First-principles data

LAK on r2SCAN geometries predicts that an O atom (neighbours Ga at 1.92 Å (which has 4 O), In at 2.19 Å (6 O), In at 2.21 Å (5 O), In at 2.43 Å (6 O); 2.69 Å from the defect) at an O vacancy (charge +2; the missing O was bonded to 3 In and 1 Zn; nearest metals In at 2.2 Å, Zn at 2.4 Å, In at 2.4 Å, In at 2.5 Å and Zn at 2.8 Å) in amorphous In-Ga-Zn oxide (In:Ga:Zn = 2:1:3) (remark: such values missed their lab check; a learned potential made the glass) has a ¹⁷O quadrupolar coupling constant C_Q of -3.48 MHz and an asymmetry η_Q of the quadrupole coupling tensor of 0.67.